Calculated properties

Within RPBE ΔSCF on r2SCAN+rVV10 geometries, a surface Ir atom (bonded to 9 Ir, and to Cr of the adsorbate; level with the adsorbate-free surface's top heavy atom; one of 2 alike) beside reacted Cr(CO)6 (split into C4CrO4 (on Ir) and 2 × CO (on Ir)) on clean Ir(111) surface (at a coverage of 0.98/nm²) (remark: its lab check passed, but had no case like this; other products may be lower) is found to have an Ir 4f7/2 binding energy (referenced to the Fermi level, calibrated to one measured line) of 60.39 eV and an Ir 4f7/2 chemical shift referenced to the substrate's own Ir 4f7/2 line of -0.42 eV.